Simulation summary

crystal; case; method; remark; barrier height ΔE‡ above the adsorbed pre-reaction complex [eV]; ΔE‡ measured from the separated reactants [eV]; reverse barrier from an intermediate [eV]
hydroxylated α-cristobalite SiO2(101) (4.9 OH/nm², single silanols); etch step (*NH)SiF3 + HF(g) → *NH2 + SiF4(g) (HF breaking the last Si-N back bond), simulation box with 1.63 nm² in-plane area; rev-vdW-DF2//r2SCAN+rVV10; "r2SCAN+rVV10 missed its lab check on barriers; the reference surface relaxed to a lower form; the saddle covers only part of the step"; 0.80; 0.23; 0.96